trigonal Se (P3121) | PBE (remark: doubtful: it relaxed to a cell whose proportions differ from the given one's by over 8%) | shear modulus (Hill average) 15.46 GPa | Young's modulus (Hill average) 38.35 GPa | elastic constant C11 31.25 GPa | elastic constant C12 9.71 GPa | elastic constant C13 23.44 GPa [observed: shear modulus = 9 GPa, Young's modulus = 24 GPa, C11 = 18.7 GPa (hexagonal, single crystal, 300 K), C12 = 7.3 GPa (trigonal, single crystal, 298 K), C13 = 25.2 GPa (trigonal, single crystal, 298 K)]
MgMnF4 (Cmmm), fixed MgCoF4 cell | HSE06 | calculated band gap 4.97 eV